Computed values

crystal; system; theory; shortest Ge–Cl bond distance [Å]; d_max(Ge–Cl) [Å]; bond distance between germanium and the hydroxyl oxygen [Å]; Ge–O(water) bond distance [Å]
[GeCl2(OH)2(H2O)](aq); trigonal-bipyramidal geometry, singlet state; B3LYP-D4/C-PCM with no outer waters; 2.181; 2.268; 1.784; 2.149